one Se atom on freestanding h-BN monolayer with a 4-atom nanopore (one N and its 3 nearest neighbours missing), where it lands; rev-vdW-DF2 on r2SCAN+rVV10 geometries (remark: bonds of the sheet break open); net spin moment: 2 μB; size of the largest atomic moment that opposes the main one (in its PAW sphere): 0.19 μB; size of the largest atomic moment (in its PAW sphere): 0.47 μB
gaseous Ru(OMe), name: methoxoruthenium; binary-encounter-Bethe (BEB) theory on G0W0 levels//ωB97X-D3(BJ) (remark: not checked against measurements); peak total electron-impact ionization cross section: 13.3 Å²; electron energy at the peak of the ionization cross section: 72 eV
hexagonal La2O3 in P-3m1, Cr on La's site, net spin 0 μB at charge +3 and 1 μB at charge +2; HSE06 (remark: such energies were too low in their lab check); vertical emission energy if radiative (electron capture at charge +3): 3.10 eV
fluorinated α-Al2O3(0001) with 15.3×10¹⁴ F/cm², ligand transfer F* + CH3COCl → Cl* + CH3COF, which hands Cl to a top Al atom (originally bonded to 3 O and 3 F), 1.37 nm² cell; rev-vdW-DF2//r2SCAN+rVV10 (remark: not checked against measurements); adsorption energy before reaction (negative if bound): -0.25 eV; reaction energy (from the separated reactants to the separated products, in the surface's lowest form found): 0.99 eV
the reaction SiH3Cl* → SiH3* + Cl* on Co/Si-terminated CoSi(100) precovered with 1.9 (Cp) per nm², 1.56 nm² cell; harmonic transition-state theory on rev-vdW-DF2 (remark: this method missed its lab check on clean surfaces' barriers; the barrier may be too high, as the path starts above the reactants' lowest state); log10 of the backward rate constant in s⁻¹ (300 °C, per site at unit coverages): 6.5; log10 of the reaction probability per collision from the gas (300 °C, if the layer doesn't block it): 0.0
ScAl7N8 in Cm, Au in an interstitial position, an ordered alloy; r2SCAN; distance from the Au atom to its nearest neighbour, N (charge +3): 2.15 Å; distance from the Au atom to its nearest neighbour, N (charge +1): 1.96 Å; distance from the Au atom to its nearest neighbour, N (charge -1): 2.15 Å; distance from the Au atom to its nearest neighbour, N (charge -2): 2.15 Å
vapor-phase oxidative addition (OA) step Ru(C6H6) + PH3 → RuH(C6H6)(PH2); r2SCAN-D4//ωB97X-D3(BJ) (ωB97X-V for some structures) (remark: the same calculation in ωB97M-V missed its lab check on transition metals' reaction enthalpies); reaction enthalpy at 298 K: -250.8 kJ/mol
zinc-blende GaAs in F-43m, Sn on the As site, charge +1, 2 unpaired electrons, no free-carrier scattering, 1e20 defects/cm³; r2SCAN + T-matrix and Boltzmann transport (remark: this method missed its lab check on dopants that give free carriers; the defect's scattering is probably a little low; leaves out scattering by the defect's spin or reorientation; rough, as its electronic state depends on the k-points; sensitive to a small gap between the defect's levels); lattice thermal conductivity at 300 K (with only the defect's force-constant change): 26.9 W/(m K)
shorted capacitor of polar (Pca21) Hf0.5Zr0.5O2 (001) on Ti-ended TiN(111) and under Au(111), 8 cation planes thick, ordered alloy, rock-salt TiN and fcc Au strained to fit the film, abrupt single-domain model, polarization counted from cubic fluorite, polarized toward the top interface, at the interface that the polarization points toward; r2SCAN+rVV10 (remark: not checked against measurements; an electrode reconstructed; the film reconstructed here); distance from the film's outermost cations to the electrode's first plane: 2.61 Å; buckling of the electrode's first plane: 0.39 Å; Bader charge of the nearer half of the electrode: -3.07 e/nm²; mean Bader charge of the film's outermost O: -1.27 e; greatest height of the film's O beyond its outermost cations: 0.05 Å
a shorted capacitor of polar (Pca21) HfO2 (001) between Ti-ended TiN(111) electrodes, 8 cation planes thick, rock-salt TiN strained to fit the film, abrupt single-domain model, polarization counted from cubic fluorite, with 1 O removed for each outermost cation at its top interface, at the top electrode; PBEsol on r2SCAN+rVV10 geometries (remark: the same calculation in r2SCAN+rVV10 missed its lab check; electrons in the film probably pin an interface's barrier; includes any change in the interface's bonding); change in the electron barrier on polarization switching (pointing away from the electrode minus toward it): 0.80 eV
β-PbF2(111) surface, ligand transfer F* + SiCl2(CH3)2 → Cl* + SiFCl(CH3)2, which hands Cl to a top Pb atom (originally bonded to 7 F), 1.35 nm² cell; ωB97M-V//r2SCAN+rVV10 (remark: not checked against measurements; may include a rearrangement of the surface); reaction energy (from the most strongly bound state found to the separated products): 0.68 eV
the 180° domain wall on (11-20) in R3c LiNbO3, the Y wall, at -2% biaxial strain across the polar axis; HSE06 on r2SCAN+rVV10 geometries (remark: not checked against measurements; may be too high, as this method prefers another route); barrier for the whole wall to move one step: 43.2 mJ/m²
(100) surface of Si0.5Ge0.5 in the 2×1 reconstruction with one H at each end of every dimer, etch step (*GeH)(*Si)2SiH + F2(g) → (*Si)2SiHF + *GeHF (F2 breaking the Si-Ge dimer bond), at the Si that starts bonded to H at 1.49, Si at 2.35, Si at 2.36 and Ge at 2.46 Å, whose 2.46 Å bond breaks, 1.22 nm² cell; r2SCAN+rVV10 (remark: one random arrangement of the alloy); change in the cell's outward dipole (after the step, with any gaseous product gone, from the surface before the step): -0.22 e Å
zinc-blende BP, Al in an interstitial position, charge +2, 1 unpaired electron, no free-carrier scattering, 1e20 defects/cm³; PBEsol (partly with r2SCAN force constants) + T-matrix and Boltzmann transport (remark: the same calculation in r2SCAN missed its lab check on dopants that give free carriers; leaves out scattering by the defect's spin or reorientation; from a small supercell, whose images affect the defect strongly; sensitive to a small gap between the defect's levels); lattice thermal conductivity at 300 K (free paths limited by boundaries to 20 nm): 24.6 W/(m K); lattice thermal conductivity at 300 K (free paths limited by boundaries to 100 nm): 54.0 W/(m K); lattice thermal conductivity at 300 K (free paths limited by boundaries to 1000 nm): 111 W/(m K)
clean C54-TiSi2(001), surface Ti atom (bonded to 8 Si, and to C of the adsorbate; 0.1 Å below the adsorbate-free surface's top heavy atom) beside intact adsorbed CH2, coverage 0.64 per nm²; r2SCAN+rVV10 (remark: the thin slab distorts; the surface is metastable, as it has a lower form); shortest bond length Ti-Si: 2.52 Å; longest bond length Ti-Si: 2.99 Å; bond length Ti-C (to the adsorbate): 2.55 Å
amorphous 5:1:6 indium-gallium-zinc oxide, O atom (bonded to 3 In and 1 Zn; 3.84 Å from the defect) at an O vacancy with one H 3.3 Å away (charge -1; as H on metal; the missing O was bonded to 2 In and 2 Zn; the metals nearest to the vacant site are In at 1.6 Å, Zn at 1.8 Å, Zn at 2.0 Å, Zn at 2.3 Å and Zn at 3.6 Å); r2SCAN (remark: not checked against measurements; a learned potential made the glass; it may ionize in a larger cell; metals trap two of the electrons, and in HSE06 such forms are almost never as stable as charge +1; without the cell's charged background, about 0.2 eV higher per unit of positive charge; with the core hole its sign may differ); initial-state O 1s binding-energy shift (relative to its element's mean in the defect-free film): 0.05 eV; initial-state O 1s binding-energy shift (relative to the same atom without the defect): -0.03 eV
1.4×10²¹ cm⁻³ Mg-doped GaAlAs2 (P-4m2 host, Al-site dopant fraction 12.5%), ordered alloy, periodic array of neutral dopants, at the undoped r2SCAN lattice, no spin-orbit coupling; TASK on r2SCAN geometries (remark: the same calculation in HSE06 missed its lab check); optical effective mass (undoped host with as many holes in rigid bands): 0.503 m_e; unscreened plasma energy (undoped host with as many holes in rigid bands): 1.94 eV
amorphous SiO2 with 4.1 OH per nm², surface O atom (bonded to Si, and to Ru of the adsorbate; 1.1 Å below the adsorbate-free surface's top heavy atom; one of 2 alike) beside the adsorbed product of the step O-H* + O-Ru(EtCp)* → (O)2Ru* + EtCpH (earlier: Ru(EtCp)(dmpd) binds at O-H and loses dmpd as Hdmpd; dmpd = 2,4-dimethylpentadienyl), coverage 0.69 per nm²; PBEsol ΔSCF on r2SCAN+rVV10 geometries (remark: its lab check passed, but had no case like this; one small patch, and a learned potential made the glass; the surface is metastable, as it has a lower form; the product may have lower forms); core-level O 1s binding energy (from the vacuum level of the adsorbate-free surface, calibrated to one measured line): 536.76 eV; core-level O 1s binding-energy shift (relative to the substrate's own line): -1.40 eV
Y,Mo co-doped antipolar orthorhombic Pbca HfO2 with 12.5% Y and 6.25% Mo on the cation sites, stress-free, one quasi-random Hf26Y4Mo2O64 cell; r2SCAN+rVV10 (remark: not checked against measurements); shortest edge of the pseudocubic cell: 5.027 Å; middle edge of the pseudocubic cell: 5.077 Å; longest edge of the pseudocubic cell: 5.246 Å
the gas-phase ligand exchange CrO2Cl2 + SiH2I2 → CrO2ClI + SiH2ClI; ωB97M-V//ωB97X-D3(BJ) (remark: not checked against measurements); activation enthalpy at 298 K (from separated reactants, singlet path): 101.3 kJ/mol
polar orthorhombic (Pca21) ZrO2 with Sc on 12.5% of the cation sites and compensating vacancies on 3.12% of the O sites, (111) film at 0% biaxial strain, one quasi-random Zr28Sc4O62 cell, single domain, axis 1 the long one and 3 along the polarization as counted from fluorite; PBEsol (remark: not checked against measurements; functionals disagree widely); piezoelectric constant e33: -0.24 C/m²
reaction Si3H8* → SiH3SiH2SiH2* + H* on Si-terminated CoSi2(111) precovered with 2.7 Me-amd per nm², 1.49 nm² cell, Me-amd: N,N'-dimethylacetamidinate; harmonic transition-state theory on optB88-vdW//rev-vdW-DF2 (remark: the same calculation in rev-vdW-DF2 missed its lab check on clean surfaces' barriers; the layer rearranges into a lower form than its reference; the layer has a lower arrangement that the search missed); log10 of the backward rate constant in s⁻¹ (300 °C, per site at unit coverages): -1.3
a-In-Ga-O (cation ratio In:Ga = 2:1), In atom (bonded to 4 O; to 5 O without the defect; 2.75 Å from the defect) at two interstitial H from a split H2 (charge 0; as one H on metal and a hydroxyl; the metals nearest to either H are In at 1.8 Å, Ga at 2.6 Å, In at 2.7 Å, In at 2.7 Å and In at 2.8 Å); HSE06 on r2SCAN geometries (remark: such values missed their lab check, which had only other elements; a learned potential made the glass); quadrupole coupling C_Q of ¹¹⁵In: -318 MHz
glassy GeS2, reaction Ge-S + NH3 → Ge-NH2 + H-S of one molecule with one Ge-S bond, at one 2.15 Å bond picked for a low transition state, with the attacked Ge bonded to 3 S, and the leaving S to 2 Ge at an angle of 105° to the bond; r2SCAN+rVV10 (remark: a learned potential made the glass; the highest of 2 saddles); zero-point correction to the transition-state energy (relative to the free gas and the empty glass): -0.06 eV